First-principles data

## MgCl₂, 2D sheet
PBE+D3(BJ) results
direction-averaged hole mass m_h (harmonic mean): 0.948 m0
mean in-plane stiffness (2D Young's modulus): 39.57 N/m

## ordered Cd₀.₅Hg₀.₅S₀.₅Se₀.₅ [No. 160], at 1 GPa
Stillinger-Weber (force field) results
remark: without LO-TO splitting
maximum zone-center phonon frequency (no LO-TO splitting): 362 cm-1

## GeSi3O8 [Immm]
PET-MAD-S 1.6 (machine-learned potential) results
volume per atom: 8.2 Å3/atom

## ordered WS₀.₅SeTe₀.₅ [No. 8]
MACE-MPA-0+D3(BJ) (machine-learned potential) results
volume per atom: 21.2 Å3/atom

## WHfO₄ [No. 65], at 8 GPa
r2SCAN meta-GGA results
density of states within about 0.2 eV of the Fermi energy: 0.651 states/eV per atom

## Mg2SbI [R3m]
PBE+D3(BJ) results
volume per atom: 34.9 Å3/atom

## Ir₂Pd [No. 139], -0.8% biaxial strain in the (001) plane
SCAN results
density of states within about 0.2 eV of the Fermi energy: 1.092 states/eV per atom
average band velocity magnitude at E_F: 4.429 10⁵ m/s
elastic strain energy: 2.961 meV per atom
mean biaxial stress (tension positive): -4.199 GPa

## RuNiSi₄ [No. 166], at 5 GPa
DFT (PBEsol) results
a: 3.820 Å
cell length c: 19.25 Å
density ρ: 5.571 g/cc
avg. NN distance r_NN: 2.328 Å
smallest first-neighbour distance of silicon: 2.301 Å
first-shell Si bond distance (max.): 2.857 Å

## TaWRu2 [Pmmm]
PW91 results
density of states within about 0.2 eV of the Fermi energy: 1.050 states/eV per atom
average band velocity magnitude at E_F: 4.258 10⁵ m/s

## RuIr [No. 187], on the lattice of LiIr
DFT (PBEsol) results
remark: doubtful
density of states within about 0.2 eV of the Fermi energy: 0.913 states/eV per atom

## AlInO₃ [No. 161]
DFT (PBEsol) results
θ_D from elastic constants: 619.6 K

## InAl₂N₃ [No. 9], -2.25% biaxial strain in the (001) plane
DFT (PBEsol) results
a: 9.519 Å
b: 5.512 Å
cell length c: 6.130 Å
density ρ: 5.049 g/cc
avg. NN distance r_NN: 1.905 Å
smallest first-neighbour distance of indium: 2.109 Å